Computed values

A surface Rh atom (bonded to 9 Rh, and to Cl of the adsorbate; level with the adsorbate-free surface's top heavy atom; one of 6 alike) beside the adsorbed product of the step MoO2Cl* → MoO2* + Cl* (earlier: MoO2Cl2 dissociates at its bond to Cl) on bare Rh(111) (coverage 1.01 per nm²) was studied in r2SCAN+rVV10 (remark: the product may have lower forms), where its Rh-Rh bond length (min) equals 2.62 Å, its longest Rh–Rh bond length equals 2.74 Å and its Rh–Cl bond length to the adsorbate equals 2.44 Å.